{"formula": "triclinic GeSe₃Tl₂", "sg": "P-1, triclinic", "case": "-1.5% biaxial strain in the (001) plane", "xc": "r2SCAN", "hole effective mass mh* harmonically averaged over directions [mₑ]": 0.846, "elastic strain energy [meV/atom]": 1.639, "direction-averaged in-plane stress σip (positive for tension) [GPa]": -0.501}
{"formula": "tetragonal SSe₂Sn₄Te", "sg": "P4mm, tetragonal", "xc": "PET-MAD-S 1.6 (machine-learned potential)", "atomic volume [Å³ per atom]": 28.9}
{"formula": "trigonal Al₂MoTi₃", "sg": "P-3m1, trigonal", "case": "-1.5% uniaxial strain along [0001]", "xc": "r2SCAN", "atomic volume [Å³ per atom]": 15.8}
{"formula": "orthorhombic CoPt₃", "sg": "Cmmm, orthorhombic", "xc": "EAM (force field)", "lowest Γ-point phonon frequency excluding acoustic modes (imaginary reported as negative) [cm⁻¹]": 71.24}